| crystal | symmetry | case | method | result | expt. |
|---|---|---|---|---|---|
| YSc2In2N5 | Imm2 | ε_biax = +1% in the (001) plane | PBEsol | effective mass of electrons 0.28 m0 | - |
| zinc-blende cadmium selenide | F-43m | ε_biax = +2% in the (001) plane, all other strains zero | PBEsol0 | calculated band-gap energy 1.71 eV | unstrained CdSe (zincblende, F-43m): band gap 1.7 eV (300 K) |